| Formula | System | Method | Remark | Lowest single-hop migration barrier [eV] |
|---|---|---|---|---|
| additional antimony atom in the amorphous Pd80Si20 matrix | relaxed from the largest voids, mean over sites | PBEsol on r2SCAN geometries | the same calculation in r2SCAN missed its lab check; a learned potential made the glass; single hops understate the barrier to diffusion | 1.05 |